Computed values

bare W(110), reaction MoF6 → MoF5* + F* at a full inhibitor layer of aniline (bound by aniline → C6H6N* + ½ H2; 2.0 per nm²), 1.48 nm² cell, gas at 10 Pa / transition-state theory on optB88-vdW//r²SCAN+rVV10 (remark: not checked against measurements; an unconfirmed saddle; other bonds change too; with estimated vibrations) / log10 of the back-reaction rate constant in s⁻¹ at 400 °C 5.6